First-principles data

r2SCAN run on HfVSi (P4/nmm), (110) face finished: WF = 3.97 eV
r2SCAN run on GdNi2Zn3 (P6/mmm), (11-20) face finished: WF = 3.87 eV